Computed values

Formula & Symmetry & Case & Method & Result \\
\hline
InGaSb2 & P4/mmm & +3% uniaxial strain along [110] & LDA & V/N 26 Å3/atom \\
monoclinic Pt8Fe3 & C2/m & - & EAM (force field) & V/N 14 Å3/atom \\
tetragonal Y2Na2SbCl5 & I4/mmm & at p = 1 GPa & rev-vdW-DF2 & V/N 28 Å3/atom \\
hexagonal Mo2NbSe4Te2 & P-6m2 & -0.8% uniaxial strain parallel to [11-20] & HSE06+D3(BJ) & total magnetic moment per atom 0.1 μB/atom \\
cubic HgSr2Ge & Fm-3m & - & r2SCAN & cell parameter a 7.811 angstrom; density ρ 6.251 g/cm³; mean nearest-neighbour (NN) spacing 3.382 angstrom \\
Sc5Sb4Se & I4/m & +1.5% uniaxial strain along [100], other dimensions held & PBEsol & density of states within about 0.2 eV of the Fermi energy 0.282 states/eV per atom; energy difference ΔE with respect to the unstrained lattice 2.401 meV atom⁻¹; σ_uniaxial (tensile > 0) 2.204 GPa \\
orthorhombic GaScCuTe4 & P222 & - & r2SCAN & density ρ 5.047 g/cm³; mean nearest-neighbour (NN) spacing 2.615 angstrom; cell parameter a 5.478 angstrom; unit-cell parameter b 6.364 angstrom; c 6.499 angstrom; average Sc-site bond length (4 nearest neighbors) 2.793 angstrom \\
Ba2UCrO6 & Fm-3m & - & PET-OMat-S (machine-learned potential) & bulk modulus K 130 GPa \\